Formula  Space group  System  Theory  Result
Ti4C3N  R-3m  spin-orbit: if heavy  phonons alone in r²SCAN, at 300 K  phonon-limited resistivity at 300 K in r2SCAN, with any correction for spin-orbit coupling 13.81 μΩ cm; mean free path of electrons at 300 K in r2SCAN, with any correction for spin-orbit coupling 13.3 nm
Ba2Nb5O9  P4/mmm  spin-orbit: if heavy  phonons alone in r²SCAN, at 300 K  phonon-limited resistivity at 300 K in r2SCAN, with any correction for spin-orbit coupling 23.87 μΩ cm; mean free path of electrons at 300 K in r2SCAN, with any correction for spin-orbit coupling 14.1 nm
Ba2PdSn3  P6/mmm  spin-orbit: if heavy  the Boltzmann equation for a metal (on r²SCAN's electron-phonon coupling, with PBEsol's spin-orbit correction)  phonon-limited resistivity at 300 K in r2SCAN, with any correction for spin-orbit coupling 107.40 μΩ cm; phonon-limited resistivity at 300 K along the best direction 104.15 μΩ cm; ratio of the highest to the lowest resistivity by direction 1.10; mean free path of electrons at 300 K in r2SCAN, with any correction for spin-orbit coupling 5.3 nm; Drude lifetime of the electrons at 300 K in r2SCAN, with any correction for spin-orbit coupling 9.2 fs; resistivity at 300 K of a square wire 8 nm wide in r2SCAN, with any correction for spin-orbit coupling 134.5 μΩ cm
alpha-thorium  -  spin-orbit: if heavy  the Boltzmann equation for a metal (on r²SCAN's electron-phonon coupling, with PBEsol's spin-orbit correction)  phonon-limited resistivity at 300 K in r2SCAN, with any correction for spin-orbit coupling 14.10 μΩ cm; phonon-limited resistivity at 300 K along the best direction in r2SCAN, with any correction for spin-orbit coupling 14.10 μΩ cm; ratio of the highest to the lowest resistivity by direction in r2SCAN, with any correction for spin-orbit coupling 1.00; mean free path of electrons at 300 K in r2SCAN, with any correction for spin-orbit coupling 6.6 nm; Drude lifetime of the electrons at 300 K in r2SCAN, with any correction for spin-orbit coupling 8.9 fs; resistivity at 300 K of a square wire 8 nm wide in r2SCAN, with any correction for spin-orbit coupling 25.0 μΩ cm
ScPtCu2  I4/mmm  spin-orbit: if heavy  the Boltzmann equation for a metal (on r²SCAN's electron-phonon coupling, with PBEsol's spin-orbit correction)  phonon-limited resistivity at 300 K in r2SCAN, with any correction for spin-orbit coupling 10.97 μΩ cm; phonon-limited resistivity at 300 K along the best direction in r2SCAN, with any correction for spin-orbit coupling 9.95 μΩ cm; ratio of the highest to the lowest resistivity by direction in r2SCAN, with any correction for spin-orbit coupling 1.39; mean free path of electrons at 300 K in r2SCAN, with any correction for spin-orbit coupling 13.5 nm; Drude lifetime of the electrons at 300 K in r2SCAN, with any correction for spin-orbit coupling 17.8 fs; resistivity at 300 K of a square wire 8 nm wide in r2SCAN, with any correction for spin-orbit coupling 18.5 μΩ cm
HfNb2C3  I4/mmm  spin-orbit: if heavy  the Boltzmann equation for a metal (on r²SCAN's electron-phonon coupling, with PBEsol's spin-orbit correction)  phonon-limited resistivity at 300 K in r2SCAN, with any correction for spin-orbit coupling 29.34 μΩ cm; phonon-limited resistivity at 300 K along the best direction 21.84 μΩ cm; ratio of the highest to the lowest resistivity by direction 1.62; mean free path of electrons at 300 K in r2SCAN, with any correction for spin-orbit coupling 3.5 nm; Drude lifetime of the electrons at 300 K in r2SCAN, with any correction for spin-orbit coupling 4.2 fs; resistivity at 300 K of a square wire 8 nm wide in r2SCAN, with any correction for spin-orbit coupling 26.0 μΩ cm
SrPd4Si2  Cmmm  spin-orbit: if heavy  phonons alone in r²SCAN, at 300 K  phonon-limited resistivity at 300 K in r2SCAN, with any correction for spin-orbit coupling 27.52 μΩ cm; mean free path of electrons at 300 K in r2SCAN, with any correction for spin-orbit coupling 6.2 nm
molybdenum diboride (MoB2)  P63/mmc  spin-orbit: if heavy  phonons alone in r²SCAN, at 300 K  phonon-limited resistivity at 300 K in r2SCAN, with any correction for spin-orbit coupling 13.68 μΩ cm; mean free path of electrons at 300 K in r2SCAN, with any correction for spin-orbit coupling 17.1 nm
YZrPt6  Fm-3m  spin-orbit: if heavy  the Boltzmann equation for a metal (on r²SCAN's electron-phonon coupling, with PBEsol's spin-orbit correction)  phonon-limited resistivity at 300 K in r2SCAN, with any correction for spin-orbit coupling 15.63 μΩ cm; phonon-limited resistivity at 300 K along the best direction in r2SCAN, with any correction for spin-orbit coupling 15.63 μΩ cm; ratio of the highest to the lowest resistivity by direction in r2SCAN, with any correction for spin-orbit coupling 1.00; mean free path of electrons at 300 K in r2SCAN, with any correction for spin-orbit coupling 16.3 nm; Drude lifetime of the electrons at 300 K in r2SCAN, with any correction for spin-orbit coupling 23.5 fs; resistivity at 300 K of a square wire 8 nm wide in r2SCAN, with any correction for spin-orbit coupling 32.9 μΩ cm
Sc3TaN4  P63/mmc  spin-orbit: if heavy  the Boltzmann equation for a metal (on r²SCAN's electron-phonon coupling, with PBEsol's spin-orbit correction)  phonon-limited resistivity at 300 K in r2SCAN, with any correction for spin-orbit coupling 27.53 μΩ cm; phonon-limited resistivity at 300 K along the best direction in r2SCAN, with any correction for spin-orbit coupling 25.81 μΩ cm; ratio of the highest to the lowest resistivity by direction in r2SCAN, with any correction for spin-orbit coupling 1.23; mean free path of electrons at 300 K in r2SCAN, with any correction for spin-orbit coupling 27.4 nm; Drude lifetime of the electrons at 300 K in r2SCAN, with any correction for spin-orbit coupling 54.4 fs; resistivity at 300 K of a square wire 8 nm wide in r2SCAN, with any correction for spin-orbit coupling 90.5 μΩ cm
Sr2PtIn3  Cm  spin-orbit: if heavy  the Boltzmann equation for a metal (on r²SCAN's electron-phonon coupling, with PBEsol's spin-orbit correction)  phonon-limited resistivity at 300 K in r2SCAN, with any correction for spin-orbit coupling 34.38 μΩ cm; phonon-limited resistivity at 300 K along the best direction 24.85 μΩ cm; ratio of the highest to the lowest resistivity by direction 3.13; mean free path of electrons at 300 K in r2SCAN, with any correction for spin-orbit coupling 10.6 nm; Drude lifetime of the electrons at 300 K in r2SCAN, with any correction for spin-orbit coupling 14.2 fs; resistivity at 300 K of a square wire 8 nm wide in r2SCAN, with any correction for spin-orbit coupling 46.2 μΩ cm
Nb9Mo7  P4/mmm  spin-orbit: if heavy  phonons alone in r²SCAN, at 300 K  phonon-limited resistivity at 300 K in r2SCAN, with any correction for spin-orbit coupling 6.99 μΩ cm; mean free path of electrons at 300 K in r2SCAN, with any correction for spin-orbit coupling 10.9 nm